DFT results

compound  symmetry  functional  remark  result
Sr2MgPd4As3  P-4m2  r²SCAN  -  ħω_p (intraband, unscreened) 3.73 eV; lowest of the three principal unscreened plasma energies 3.15 eV; lowest plasmon energy 13.14 eV; LSPR quality factor −ε′/ε″ (λ = 633 nm) 0.41; percentage of solar radiation absorbed by an opaque slab 46 %; daylight transmission at 10 nm thickness 47 %
InMg₅Sc₆  Cmmm, no. 65  r²SCAN  -  stiffness matrix element C11 121 GPa; stiffness matrix element C12 -2.2 GPa; stiffness matrix element C13 45.9 GPa; stiffness matrix element C22 122 GPa; stiffness matrix element C23 44.7 GPa; stiffness matrix element C33 77.2 GPa
TlFrS₄  P1, no. 1  HSE06  -  computed smallest direct gap 2.25 eV; computed band gap in the presence of spin-orbit coupling 1.95 eV; computed direct band gap with SOC 2.06 eV
BaZn₂Se₂O₆Cl₂  R3̄m, no. 166  r²SCAN  elastically unstable  stiffness matrix element C11 118 GPa; stiffness matrix element C12 52.2 GPa; stiffness matrix element C13 29.2 GPa; stiffness matrix element C33 79.4 GPa; stiffness matrix element C44 -1.8 GPa; stiffness matrix element C14 3.6 GPa
SrAg2PdF6  P21/c  r²SCAN  -  average QTAIM atomic volume of Ag 20.5 Å^3; average QTAIM atomic volume of Sr 16.3 Å^3; average QTAIM atomic volume of Pd 15.9 Å^3; average QTAIM atomic volume of F 13.5 Å^3
Ca₆Sb₂ON  Fm3̄m, no. 225  r²SCAN  -  Fermi-level density of states g(EF) in the presence of SOC 0.22 per eV per atom
MnCaF₄  C2/c, no. 15  HSE06  -  computed smallest direct gap 5.56 eV
A15 PdTi₃  -  r²SCAN  -  plasma frequency ωp 3.14 eV; Fermi velocity vF (rms) 2.64 ×10⁵ m/s; ρ0 × λ 13.9 ×10⁻¹⁶ Ω m²; transport spin polarization 13 %